{"compound": "bare RuAl(110)", "system": "ordered monolayer of the carboxylic acid C13H23F3O2 (R-COOH → RCOO* + ½ H2, R = 12,12,12-trifluorododecyl), 3.19 molecules per nm², 2 per cell", "method": "BEEF-vdW on rev-vdW-DF2 geometries", "remark": "this kind of calculation missed its lab check; r2SCAN+rVV10's magnetism here may be an artefact; such changes were mostly too negative", "work function change upon coating [eV]": -0.33}